DFT results

Calculations on the band of the O-H stretch of weakly hydrogen-bonded OH bonded to Si (3 modes per cell) at the reacting site after the step O-MoCl4* + BEt3 → O-MoEtCl3* + BEt2Cl (earlier: MoCl5 binds at O-H and loses Cl as HCl) on hydroxylated (101) face of α-cristobalite SiO2 with 4.9 OH nm⁻² present as single silanols (1.6 nm² supercell) with rev-vdW-DF2 (remark: such values missed their lab check in r2SCAN+rVV10; the product may have lower forms) yield a harmonic vibrational frequency (intensity-weighted average) of 3614 cm-1.